Formula  Space group  System  lab value  Method  Remark  Result
HfIr5Al4  P4/mmm  Ru substituting for Ir (13-fold site), 1 in 20  -  PBEsol  -  density of states within about 0.4 eV of the Fermi level 0.232 states/eV per atom
NaTaBr6  C2/m  -  -  vdW-DF-cx  doubtful  hole mass (harmonic mean over directions) 2.858 m_e
wurtzite MgSe  P63mc  -  MgSe (zinc blende, F-43m): band gap = 4.05 eV (300 K)  TASK  -  computed widest gap near the Fermi level 5.063 eV; computed gap between filled and empty levels 5.063 eV
BaSr2Cu  R3m  neutral Sr vacancy (site 2 of 2), 28-atom cell, from the pure elements  -  SOGGA11  doubtful: it includes the strain energy of another functional's geometry  formation energy -0.09 eV
Cd2HgTe3  Imm2  (100) surface, 9.2 Å film  -  PBEsol  -  surface energy 0.23 J/m2
La2Sb  P4/nmm  (001) surface, 9.0 Å film  -  HSE06  -  density of states within about 0.2 eV of the Fermi level 1.072 states/eV per atom
Sc5Se4  I4/m  neutral vacant Sc site (Va_Sc) (4-fold site), 27-site supercell, μ_Sc at the Sc-rich limit  -  PBEsol  -  formation energy 1.18 eV
Ga2In6N5As3  P3m1  neutral vacant In site (Va_In) (site 3 of 6), 48-site supercell, all Δμ = 0 relative to the elemental phases  -  SevenNet-l3i5 (machine-learned potential)  -  formation energy 3.95 eV
In3AuCo  P3m1  Pb substituting for In (Pb_In) (9-fold site), 1 out of 18  -  r²SCAN  -  substitution energy 0.87 eV
Mg2Au3Hg4  C2/m  -  -  r2SCAN-L  -  density of states within about 0.4 eV of the Fermi level 0.273 states/eV per atom
Al2Mg2Se3Te2  P-3m1  2D slab, layer number N = 1  -  HSE06+D3  -  computed band gap 2.83 eV
Ca8BiSb5  I-4  Sn substituting for Sb (site 1 of 2), 1 in 10  -  PET-OMAD-S (machine-learned potential)  -  substitution energy 1.28 eV
rock-salt InAs  Fm-3m  (001) surface, 11.3 Å film  InAs (F-43m): work function = 5.07 eV  vdW-DF-cx  -  work function 4.56 eV
AlNi2Mg  Fm-3m  (110) face, thickness t = 4.1 Å  -  EAM (force field)  -  surface energy 0.66 J/m2
ZnCd3Mg2Se6  Cm  neutral vacant Mg site (Va_Mg) (site 2 of 2), 36-site supercell  -  r2SCAN0  doubtful  net spin moment of the cell 2 μB
Tl2Se5  C2/m  -  -  r²SCAN  -  volume 28.7 Å³/atom